Computed values

| Crystal | Space group | Case | Functional | Remark | Result |
|---|---|---|---|---|---|
| Ru2CoCu | P-6m2, No. 187 | (11-20)-oriented surface, film thickness 3.9 Å | HSEsol | doubtful: it includes the strain energy of another functional's geometry | surface energy per unit area 2.3 J m⁻² |
| ZrWMo2S8 | P3m1, No. 156 | neutral Mo-site vacancy (site 1 of 2), 36-atom simulation cell, with respect to the elemental phases | OFR2 | doubtful: it includes the strain energy of another functional's geometry | E_f 5.9 eV |
| ZrSnO4 | I41/a, No. 88 | - | DFT (r2SCAN) | - | atomic volume 11 Å³/atom |
| V4AuSiC2 | P-6m2, No. 187 | (11-20)-oriented surface, film thickness 7.3 Å | rMS-RPBEl | - | D(E) averaged from about 0.2 eV below to about 0.2 eV above EF 0.781 states/eV per atom |